Calculated properties

When (cyclopentadienyl)tris(dimethylamido)zirconium adsorbed on a full inhibitor layer of aniline (bound by aniline → C6H6N* + ½ H2; 2.0 per nm²), less one molecule per cell, on clean tungsten (110) surface (1.48 nm² supercell) is calculated with r²SCAN+rVV10, the shortest distance from the molecule's N to the surface's W is 2.28 Å, the shortest distance from the molecule's Zr to the surface's W is 3.15 Å, the Zr height of the precursor above the pristine layer's top heavy atom is 0.6 Å and the adsorbate net charge from Bader analysis is -0.36 e.